- zinc-blende InP [F-43m], (110) surface, 16.6 Å film: PET-OMAD-S (machine-learned potential) surface energy 0.7 J/m2; vs lab value: surface energy = 0.86 J/m² (single crystal, (110) face, indentation bend fracture)
- Al2AsSb [R3m], (11-20) surface, 10.5 Å film: DFT (PBE) (remark: doubtful: it includes the strain energy of another functional's geometry) surface energy 0.6 J/m2
- ScGaN2(11-20) surface [P3m1], film thickness 6.8 Å: MACE-MPA-0+D3(BJ) (machine-learned potential) surface energy 1.6 J/m2
- RuCuAl4(100) surface [I422], film thickness 12.0 Å: DFT (LDA) surface energy 2.0 J/m2
- Ti2SO(010) surface [Imm2], film thickness 9.2 Å: DFT (PBEsol) surface energy 1.9 J/m2
- TiCoNiSi6 [I4mm], (100) surface, 7.2 Å film: SevenNet-0 (machine-learned potential) surface energy 1.1 J/m2
- TaMo2(110) surface [Fmmm], film thickness 3.9 Å: EAM (force field) surface energy 2.5 J/m2
- rhombohedral In2O3(0001) surface, film thickness 9.7 Å: DFT (PBE) (remark: doubtful: it includes the strain energy of another functional's geometry) surface energy 1.1 J/m2